Simulation summary

Formula & Space group & Case & Theory & E_vac − E_VBM [eV] \\
\hline
tin germanide (SnGe3) & Pmm2, No. 25 & (110) surface plane, 10.6 Å film, hydrogen-capped & HSE06 & 4.81 \\
silver zinc indium selenide (AgZnInSe3) & Cm, No. 8 & (010) surface plane, 8.3 Å film & sX-LDA & 6.37 \\
cesium tin sulfide (CsSnS3) & P-1, No. 2 & (110) surface plane, 14.4 Å film & HSE06 & 5.85 \\
Cd3O2S(010) slab & Cc, No. 9 & 11.3 Å film & PBEsol & 6.06 \\
EuFCl & P4/nmm & (100) surface, 4.0 Å film & HSEsol & 4.66 \\
cubic barium fluoride(110) slab & Fm-3m, No. 225 & 4.3 Å film & PBEsol & 6.90 \\
yttrium scandium gallium nitride (Y2Sc3GaN6) & C2/m, No. 12 & (100) surface plane, 13.7 Å film & HSE06 & 3.46 \\
double perovskite strontium yttrium tantalate(010) slab & - & 5.9 Å film & HSE06 & 5.84 \\